1. rhombohedral Sc$_2$PbSe$_4$ (space group R$\bar{3}$m): r2SCAN volume per atom 26 Å³/atom
2. inverse spinel In$_2$NiS$_4$ (space group Imma): r2SCAN+rVV10 volume per atom 21 Å³/atom
3. monoclinic Fe$_2$CuLi$_3$O$_6$ (space group C2/m): r2SCAN+U volume per atom 9 Å³/atom
4. Ag2HgSnS4 (space group I-4): PBE volume per atom 25 Å³/atom